MnCo2Pd (space group P4mm)
functional: r2SCAN meta-GGA
remark: doubtful: it relaxed to a cell whose proportions differ from the given one's by over 8%
density of states within about 0.2 eV of the Fermi level: 0.792 states/eV per atom
mean Fermi velocity: 2.592 10⁵ m/s
spin polarisation near the Fermi level: -64.66 %
shear modulus (Hill average): 62.47 GPa
Young's modulus (Hill average): 165.2 GPa
elastic constant C11: 187.6 GPa

LaScSbTe (space group R3m), on the lattice of LaYSbTe
functional: HSE06 hybrid DFT
density of states within about 0.2 eV of the Fermi level: 0.421 states/eV per atom
mean Fermi velocity: 5.965 10⁵ m/s

GeSi$_{5}$C$_{2}$ (space group No. 38)
functional: mBEEF
density of states within about 0.2 eV of the Fermi level: 0.063 states/eV per atom

In$_{3}$AlSb$_{2}$As$_{2}$ (space group No. 160)
functional: TPSS
density of states within about 0.2 eV of the Fermi level: 0.033 states/eV per atom

ZnPd$_{2}$Cu (space group No. 225), +0.8% (110) biaxial strain
functional: HSE03
density of states within about 0.2 eV of the Fermi level: 0.129 states/eV per atom
energy relative to the unstrained cell: 1.380 meV/atom
mean in-plane stress, positive in tension: 1.975 GPa

TiCoCuGa (space group F-43m), at 4 GPa
functional: DFT-LDA
density of states within about 0.2 eV of the Fermi level: 0.896 states/eV per atom
mean Fermi velocity: 2.441 10⁵ m/s

AuAgCu$_{2}$ (space group No. 139)
functional: HSE06 hybrid DFT
density of states within about 0.2 eV of the Fermi level: 0.236 states/eV per atom
mean Fermi velocity: 13.63 10⁵ m/s

Ta$_{2}$Nb$_{2}$GeSi (space group No. 99)
functional: mBEEF
density of states within about 0.2 eV of the Fermi level: 0.485 states/eV per atom

TiMoSi$_{2}$ (space group No. 12)
functional: HSE06 hybrid DFT
density of states within about 0.2 eV of the Fermi level: 0.485 states/eV per atom
mean Fermi velocity: 5.729 10⁵ m/s

γ-TiAl, -3% uniaxial deformation along [001], cell otherwise fixed
functional: DFT (PBEsol)
density of states within about 0.2 eV of the Fermi level: 0.881 states/eV per atom
mean Fermi velocity: 3.739 10⁵ m/s
energy relative to the unstrained cell: 7.655 meV/atom
uniaxial stress, positive in tension: -5.221 GPa

Hg2PdCu3 (space group P-3m1)
functional: r2SCAN meta-GGA
density of states within about 0.2 eV of the Fermi level: 0.312 states/eV per atom

LaMg$_{2}$Zn$_{2}$ (space group No. 139), at the lattice parameters of SrMg$_{2}$Zn$_{2}$
functional: MS2
density of states within about 0.2 eV of the Fermi level: 0.866 states/eV per atom

NbVIr$_{2}$ (space group No. 123)
functional: r2SCAN meta-GGA
density of states within about 0.2 eV of the Fermi level: 0.831 states/eV per atom
mean Fermi velocity: 4.219 10⁵ m/s
Drude plasma energy (mean over directions): 6.215 eV
Drude plasma energy (in the basal plane): 7.038 eV
Drude plasma energy (along c): 4.104 eV
resistivity times mean free path, ρλ (mean over directions): 7.258 10⁻¹⁶ Ω m²

Ti$_{3}$Ru (space group No. 71), at the lattice parameters of Zr$_{3}$Ru
functional: SCAN+rVV10
density of states within about 0.2 eV of the Fermi level: 1.195 states/eV per atom
mean Fermi velocity: 1.983 10⁵ m/s

LaRuZn (space group No. 187)
functional: DFT (PBEsol)
density of states within about 0.2 eV of the Fermi level: 0.635 states/eV per atom
Drude plasma energy (mean over directions): 3.377 eV
Drude plasma energy (in the basal plane): 3.472 eV
Drude plasma energy (along c): 3.179 eV
resistivity times mean free path, ρλ (mean over directions): 16.85 10⁻¹⁶ Ω m²
resistivity times mean free path, ρλ (in the basal plane): 16.57 10⁻¹⁶ Ω m²

CaZn$_{3}$Ge (space group No. 107)
functional: DFT (PBEsol)
density of states within about 0.2 eV of the Fermi level: 0.279 states/eV per atom
shear modulus (Hill average): 41.32 GPa
Young's modulus (Hill average): 103.5 GPa
Drude plasma energy (mean over directions): 5.571 eV
Drude plasma energy (in the basal plane): 5.371 eV
Drude plasma energy (along c): 5.949 eV

TaW$_{3}$Ru$_{2}$ (space group No. 35)
functional: r2SCAN meta-GGA
density of states within about 0.2 eV of the Fermi level: 0.912 states/eV per atom
Drude plasma energy (mean over directions): 5.324 eV
resistivity times mean free path, ρλ (mean over directions): 8.759 10⁻¹⁶ Ω m²

YRu$_{2}$Sb$_{2}$ (space group No. 139)
functional: HSE06 hybrid DFT
density of states within about 0.2 eV of the Fermi level: 0.297 states/eV per atom
shear modulus (Hill average): 54.78 GPa
Young's modulus (Hill average): 144.9 GPa
elastic constant C11: 201.8 GPa
elastic constant C12: 114.1 GPa
elastic constant C13: 93.02 GPa

Sc$_{6}$SiGeC$_{2}$ (space group No. 225)
functional: DFT (PBEsol)
density of states within about 0.2 eV of the Fermi level: 0.458 states/eV per atom

CuSn4 (space group Ccce)
functional: HISS
density of states within about 0.2 eV of the Fermi level: 0.357 states/eV per atom

NbNi$_{2}$ (space group No. 63)
functional: LAK
density of states within about 0.2 eV of the Fermi level: 0.492 states/eV per atom

Mg$_{2}$HfZrAu$_{4}$ (space group No. 123), at the lattice parameters of Mg$_{2}$HfZrRh$_{4}$
functional: HSEsol+SOC
density of states within about 0.2 eV of the Fermi level: 0.363 states/eV per atom

HfAl$_{5}$ (space group No. 65)
functional: DFT (PBEsol)
density of states within about 0.2 eV of the Fermi level: 0.529 states/eV per atom

NiSn$_{2}$ (space group No. 166), at the lattice parameters of AuSn$_{2}$
functional: MS2
density of states within about 0.2 eV of the Fermi level: 0.540 states/eV per atom

ZrTa$_{2}$Ti$_{3}$ (space group No. 123)
functional: DFT (PBEsol)
density of states within about 0.2 eV of the Fermi level: 1.663 states/eV per atom
shear modulus (Hill average): 30.28 GPa
Young's modulus (Hill average): 84.14 GPa
elastic constant C11: 156.6 GPa
elastic constant C12: 104.6 GPa
elastic constant C13: 114.5 GPa

TaCu (space group Pnma), on the lattice of TaIr
functional: rev-vdW-DF2
density of states within about 0.2 eV of the Fermi level: 0.975 states/eV per atom

HfIr$_{2}$Ga (space group No. 139), -2.4% biaxial strain parallel to (001), zero out-of-plane strain
functional: HSE03+SOC
density of states within about 0.2 eV of the Fermi level: 0.203 states/eV per atom
mean Fermi velocity: 9.556 10⁵ m/s
energy relative to the unstrained cell: 30.90 meV/atom
mean in-plane stress, positive in tension: -14.07 GPa

Ga$_{3}$In$_{2}$N$_{4}$Sb (space group No. 44)
functional: DFT (PBEsol)
density of states within about 0.2 eV of the Fermi level: 0.134 states/eV per atom

Mg$_{3}$RhGa$_{2}$ (space group No. 71), under uniaxial strain of -1% in the [100] direction
functional: optB86b-vdW
density of states within about 0.2 eV of the Fermi level: 0.461 states/eV per atom

BaCu$_{2}$Sn (space group No. 166), at the lattice parameters of BaAu$_{2}$Sn
functional: DFT (PBEsol)
density of states within about 0.2 eV of the Fermi level: 0.333 states/eV per atom
mean Fermi velocity: 6.062 10⁵ m/s
Drude plasma energy (mean over directions): 3.715 eV
Drude plasma energy (in the basal plane): 4.315 eV
resistivity times mean free path, ρλ (mean over directions): 24.65 10⁻¹⁶ Ω m²
resistivity times mean free path, ρλ (in the basal plane): 18.96 10⁻¹⁶ Ω m²

ScIrCo$_{4}$ (space group No. 216)
functional: r2SCAN meta-GGA
density of states within about 0.2 eV of the Fermi level: 0.787 states/eV per atom
spin polarisation near the Fermi level: -61.97 %
largest spin moment on one atom: 1.906 μB

TiZrIn (space group No. 107)
functional: r2SCAN meta-GGA
density of states within about 0.2 eV of the Fermi level: 0.614 states/eV per atom
mean Fermi velocity: 3.499 10⁵ m/s
Drude plasma energy (mean over directions): 3.409 eV
Drude plasma energy (in the basal plane): 4.048 eV
Drude plasma energy (along c): 1.446 eV
resistivity times mean free path, ρλ (mean over directions): 17.23 10⁻¹⁶ Ω m²